Calculated properties

Within r2SCAN with semicore states, a Zn atom (bonded to 4 O at 1.95 to 2.06 Å) in non-crystalline In–Ga–Zn oxide with [In]:[Ga]:[Zn] = 5:1:6 (defect-free quenched configuration #4) (remark: such values missed their lab check; a learned potential made the glass) is found to have a ⁶⁷Zn C_Q of -20.4 MHz.
A Zn atom (bonded to 4 O at 1.93 to 2.05 Å) (the lower in coupling of 2 such) in a-GaZnO (Ga:Zn = 1:5) (defect-free quenched configuration #2) was studied in r²SCAN (remark: such values missed their lab check; a learned potential made the glass), where its ⁶⁷Zn C_Q equals 20.1 MHz and its asymmetry ηQ of the quadrupole coupling tensor equals 0.33.
A Zn atom (bonded to 5 O; 3.61 Å from the defect) at an O vacancy holding one H (charge +1; as H on metal; the missing O was bonded to 2 In, 1 Ga and 1 Zn; nearest metals Ga at 1.8 Å, In at 2.2 Å, In at 2.6 Å, Zn at 3.6 Å and Zn at 3.7 Å) in low-density amorphous InGaZnO4 (5.53 g/cm³) was studied in HSE06 on r2SCAN geometries (remark: such values missed their lab check; a learned potential made the glass; includes a lasting rearrangement of the glass), where its ⁶⁷Zn C_Q equals -18.9 MHz.
Within r²SCAN, a Zn atom (bonded to 4 O; 2.54 Å from the defect) at an O vacancy holding two H (charge +2; as one H on metal and a hydroxyl; the missing O was bonded to 2 In and 2 Ga; nearest metals Ga at 1.8 Å, Ga at 2.2 Å, In at 2.4 Å, In at 2.5 Å and Zn at 3.5 Å) in non-crystalline In–Ga–Zn oxide with [In]:[Ga]:[Zn] = 4:2:3 (remark: such values missed their lab check; a learned potential made the glass) is found to have a ⁶⁷Zn C_Q of -19.5 MHz and an asymmetry ηQ of the quadrupole coupling tensor of 0.38.
Within r2SCAN with semicore states, a Zn atom (bonded to 4 O at 1.91 to 2.09 Å) in non-crystalline In–Ga–Zn oxide with [In]:[Ga]:[Zn] = 1:1:2 (defect-free quenched configuration #5) (remark: such values missed their lab check; a learned potential made the glass) is found to have a ⁶⁷Zn C_Q of -23.0 MHz.
Within HSE06 on r2SCAN geometries, a Zn atom (bonded to 4 O; 2.58 Å from the defect) at interstitial H (charge +1; as a hydroxyl; nearest metals Ga at 2.4 Å, Zn at 2.6 Å, In at 2.6 Å, Ga at 2.7 Å and Zn at 2.9 Å) in non-crystalline In–Ga–Zn oxide with [In]:[Ga]:[Zn] = 1:3:2 (remark: such values missed their lab check; a learned potential made the glass) is found to have a ⁶⁷Zn C_Q of -25.9 MHz.
Within r²SCAN, a Zn atom (bonded to 4 O; 2.68 Å from the defect) at interstitial H (charge +1; as a hydroxyl; nearest metals Zn at 2.3 Å, In at 2.5 Å, Zn at 2.7 Å, Zn at 2.7 Å and Zn at 2.8 Å) in a-InZnO (In:Zn = 1:3) (remark: such values missed their lab check; a learned potential made the glass; includes a lasting rearrangement of the glass) is found to have a ⁶⁷Zn C_Q of 45.6 MHz and an asymmetry ηQ of the quadrupole coupling tensor of 0.21.
Within HSE06 on r2SCAN geometries, a Zn atom (bonded to 5 O; 2.87 Å from the defect) at an O vacancy holding one H (charge -1; as H on metal; the missing O was bonded to 3 In; nearest metals In at 1.9 Å, In at 2.0 Å, In at 2.4 Å, In at 2.7 Å and Zn at 4.0 Å) in a-InZnO (In:Zn = 5:1) (remark: such values missed their lab check; a learned potential made the glass; the structure isn't a minimum in HSE06; it may ionize in a larger cell; metals trap two of the electrons, and in HSE06 such forms are almost never as stable as charge +1) is found to have a ⁶⁷Zn C_Q of 34.2 MHz.
Within LAK on r2SCAN geometries, a Zn atom (bonded to 5 O; 3.84 Å from the defect) at an O vacancy (charge +2; the missing O was bonded to 1 Ga and 3 Zn; nearest metals Zn at 1.8 Å, Zn at 2.3 Å, Zn at 2.3 Å, Ga at 2.3 Å and Ga at 3.2 Å) in non-crystalline In–Ga–Zn oxide with [In]:[Ga]:[Zn] = 1:1:4 (remark: such values missed their lab check; a learned potential made the glass; includes a lasting rearrangement of the glass) is found to have a ⁶⁷Zn C_Q of 24.3 MHz.
A Zn atom (bonded to 3 O at 1.83 to 2.01 Å) in non-crystalline In–Ga–Zn oxide with [In]:[Ga]:[Zn] = 1:3:6 (defect-free quenched configuration #1) was studied in HSE06 on r2SCAN geometries (remark: such values missed their lab check; a learned potential made the glass), where its ⁶⁷Zn C_Q equals 56.7 MHz.
Within HSE06 on r2SCAN geometries, a Zn atom (bonded to 4 O at 1.91 to 2.10 Å) in non-crystalline In–Ga–Zn oxide with [In]:[Ga]:[Zn] = 2:1:2 (defect-free quenched configuration #3) (remark: such values missed their lab check; a learned potential made the glass) is found to have a ⁶⁷Zn C_Q of 25.3 MHz.
A Zn atom (bonded to 4 O; 2.60 Å from the defect) at interstitial H (charge +1; as a hydroxyl; nearest metals Zn at 2.3 Å, Ga at 2.4 Å, Zn at 2.6 Å, Zn at 2.8 Å and Ga at 3.1 Å) in amorphous Ga-Zn oxide (Ga:Zn = 2:1) was studied in HSE06 on r2SCAN geometries (remark: such values missed their lab check; a learned potential made the glass; the sign means little, as η is near 1), where its ⁶⁷Zn C_Q equals -16.4 MHz.
Within HSE06 on r2SCAN geometries, a Zn atom (bonded to 4 O; 2.72 Å from the defect) at interstitial H (charge -1; as a hydroxyl; nearest metals Ga at 2.4 Å, In at 2.6 Å, Zn at 2.7 Å, In at 2.7 Å and In at 2.9 Å) in non-crystalline In–Ga–Zn oxide with [In]:[Ga]:[Zn] = 3:1:2 (remark: such values missed their lab check; a learned potential made the glass; metals trap two of the electrons, and in HSE06 such forms are almost never as stable as charge +1; includes a lasting rearrangement of the glass) is found to have a ⁶⁷Zn C_Q of 20.6 MHz.
Within LAK on r2SCAN geometries, a Zn atom (bonded to 4 O; 3.27 Å from the defect) at an O vacancy holding two H (charge +2; as one H on metal and a hydroxyl; the missing O was bonded to 1 Ga and 3 Zn; nearest metals Ga at 1.9 Å, Zn at 1.9 Å, Zn at 2.1 Å, Zn at 2.8 Å and Zn at 3.3 Å) in a-GaZnO (Ga:Zn = 1:2) (remark: such values missed their lab check; a learned potential made the glass) is found to have a ⁶⁷Zn C_Q of -24.2 MHz.